rhombohedral InRh₂Fe (space group R-3m), (0001) in-plane biaxial strain of +1% by mBEEF (remark: not the ground state) => near-Fermi-level density of states (DOS, window half-width ≈ 0.4 eV) 0.651 states/eV per atom, largest on-site spin moment 3.500 μ_B
monoclinic WMgSe₄ (space group P2/c) by DFT-LDA => near-Fermi-level density of states (DOS, window half-width ≈ 0.4 eV) 0.327 states/eV per atom
monoclinic ordered YScSe₁.₅S₀.₅ (space group Pm) by DFT-LDA => near-Fermi-level density of states (DOS, window half-width ≈ 0.4 eV) 0.423 states/eV per atom
triclinic Sn₃GaCa₄Ba₄ (space group P1) by r2SCAN meta-GGA => near-Fermi-level density of states (DOS, window half-width ≈ 0.4 eV) 0.766 states/eV per atom, maximum phonon frequency at Γ (simulation cell) 167.0 cm^-1, E_mix (ref. BaCaGa and BaCaSn, both C2/m) -0.109 meV/atom
tetragonal Zr₂CB (space group P4mm) by r2SCAN meta-GGA => near-Fermi-level density of states (DOS, window half-width ≈ 0.4 eV) 0.361 states/eV per atom
orthorhombic Al₂Ga₂Zn₄CaLi (space group C222) by r2SCAN meta-GGA => near-Fermi-level density of states (DOS, window half-width ≈ 0.4 eV) 0.346 states/eV per atom, maximum phonon frequency at Γ (simulation cell) 285.0 cm^-1
hexagonal ZnV₃C₂ (space group P6₃/mmc) by r²SCAN+rVV10 => near-Fermi-level density of states (DOS, window half-width ≈ 0.4 eV) 0.532 states/eV per atom
trigonal Zr₆CN₅ (space group P-3m1), in the unit cell of Ti₆CN₅ by DFT (PBEsol) => near-Fermi-level density of states (DOS, window half-width ≈ 0.4 eV) 0.242 states/eV per atom
triclinic InAuNb₃Hf (space group P1) by DFT (PBEsol) => near-Fermi-level density of states (DOS, window half-width ≈ 0.4 eV) 0.778 states/eV per atom, shear modulus (VRH average) 54.14 GPa, E_VRH 145.5 GPa, VRH Poisson's ratio 0.344, longitudinal wave velocity of the polycrystalline aggregate 4.436 km/s, vt (polycrystal) 2.163 km/s
monoclinic In₃Zr₆C₂As (space group Cm) by r2SCAN meta-GGA => near-Fermi-level density of states (DOS, window half-width ≈ 0.4 eV) 0.450 states/eV per atom, maximum phonon frequency at Γ (simulation cell) 525.8 cm^-1, E_mix (ref. Zr₂InAs and Zr₂InC, both R3m) 61.43 meV/atom
LaYSc2Au4In4 (space group C2/m) by DFT (PBEsol) => near-Fermi-level density of states (DOS, window half-width ≈ 0.4 eV) 0.658 states/eV per atom, shear modulus (VRH average) 31.04 GPa, E_VRH 82.80 GPa, VRH Poisson's ratio 0.334, longitudinal wave velocity of the polycrystalline aggregate 3.539 km/s, vt (polycrystal) 1.768 km/s
monoclinic ordered HfMoS₀.₅Se₂.₅Te (space group Pm) by DFT-LDA => near-Fermi-level density of states (DOS, window half-width ≈ 0.4 eV) 0.604 states/eV per atom
hexagonal InCuY (space group P-62m) by DFT-LDA => near-Fermi-level density of states (DOS, window half-width ≈ 0.4 eV) 0.502 states/eV per atom
cubic ordered Si₀.₅Ge₀.₅ (space group I2₁3), in the unit cell of SiSn by WC => near-Fermi-level density of states (DOS, window half-width ≈ 0.4 eV) 0.203 states/eV per atom
monoclinic Pt₆Co₂FeHf₃ (space group C2/m) by HISS => near-Fermi-level density of states (DOS, window half-width ≈ 0.4 eV) 0.298 states/eV per atom, spin polarisation in the vicinity of the Fermi level 16.58 %, largest on-site spin moment 3.278 μ_B
Hf3ZrS2 (space group P-3m1) by optPBE-vdW => near-Fermi-level density of states (DOS, window half-width ≈ 0.4 eV) 0.344 states/eV per atom, E_mix (ref. Zr₂S and Hf₂S, both P-3m1) 0.349 meV/atom